DFT results

| Crystal | System | Theory | Surface formation energy [J/m²] |
|---|---|---|---|
| hexagonal divanadium nitride | (101̄1) surface plane | r2SCAN | 2.95 |